Calculated properties

GaF3(01-12) with one added GaF3 unit, added Ga atom (originally bonded to 6 F) carrying 1 TMEDA (TMEDA = tetramethylethylenediamine), 2.01 nm² cell
functional: r²SCAN+rVV10
Bader charge of the Ga atom: 2.01 e
total Bader charge of the ligands: 0.45 e
outward displacement of the Ga atom: 0.83 Å
length of the Ga atom's shortest bond to the surface: 1.87 Å
number of the Ga atom's remaining bonds to the surface: 2

clean (110) surface of InP, neutral Ga atom on In's site, slab model with a 1.47 nm² lateral cell
functional: r²SCAN+rVV10
Bader charge of the Ga atom (in the top atomic layer): 0.82 e
Bader charge of the Ga atom (in the second atomic layer): 0.90 e
Bader charge of the Ga atom (in the third atomic layer): 0.92 e
Bader charge of the Ga atom (in the fourth atomic layer): 0.93 e
Bader charge of the Ga atom (in the sixth atomic layer): 0.93 e